Calculated properties

formula & space group & theory & result \\
\hline
Zn2GeS4 & I-42m & HSE06 with spin-orbit coupling where it matters, at 300 K & density-of-states mass of the holes in HSE06 1.73 mₑ; density-of-states mass of the electrons in HSE06 0.32 mₑ \\
Ba2AuTaO6 & P21/m & HSE06 with spin-orbit coupling where it matters, at 300 K & density-of-states mass of the holes in HSE06 4.41 mₑ \\
RhAsS & P213 & HSE06 with spin-orbit coupling where it matters, at 300 K & density-of-states mass of the holes in HSE06 1.41 mₑ \\
Ga7BN8 & Cm & HSE & density-of-states mass of the holes in HSE06 2.18 mₑ; complexity factor of the holes in HSE06 1.5; hole mass in HSE06, in the lightest direction 1.41 mₑ; hole mass in HSE06, in the heaviest direction 2.22 mₑ; least vertical distance from the holes' band to the next, near its edge, in HSE06 0.01 eV; assured complexity factor of the holes in HSE06 1.5 \\